First-principles data

Task: estimate the r2SCAN+U result for Cu3HgMnSbO6 (C2) (remark: the magnetic order is undecided).
Answer: maximum atomic magnetic moment μ_max 4.20 μ_B, magnetisation μ_0M 0.00 T, absolute DOS spin polarization at E_F 0.00 % and magnetic energy difference ΔE = E_other − E_FM (lowest-energy other order) -2 meV per magnetic atom

Q: What does r2SCAN give for V13O16 (C2)?
A: The formation energy is -2.44 eV atom⁻¹.

Q: What does r2SCAN give for Fe9Ni2Pt5 (P4/mmm)?
A: The net magnetic moment μ is 1.93 μ_B/atom.

Q: What does r2SCAN give for Co3Rh4Sb (P4/mmm)?
A: The formation energy is -0.06 eV atom⁻¹.

Task: estimate the r2SCAN result for Lu3Fe6Ge2SiC3 (Cmcm).
Answer: V/N 13.4 A^3/atom

Task: estimate the r2SCAN result for a (100)-oriented CrTe surface (Fm-3m).
Answer: work function 4.28 eV

Task: estimate the r2SCAN result for the (112) surface of MnFe2IrB2 (I41md).
Answer: specific surface energy 2.21 J/m²

Task: estimate the r2SCAN+U result for TiV2O4 (Fd-3m).
Answer: stabilization energy of the most stable spin configuration found, collinear or not, relative to the trial's own configuration 0.0 meV per magnetic atom, energy gain of noncollinear order at fixed geometry 7.1 meV per magnetic atom, noncollinear stabilization energy relative to the most stable collinear configuration 0.0 meV per magnetic atom, energy gain of noncoplanar order over the lowest coplanar or collinear state 0.0 meV per magnetic atom, energy of the FM state above the lowest magnetic order (collinear or noncollinear) 210 meV per magnetic atom and magnetization allowing for noncollinear spins 0.00 T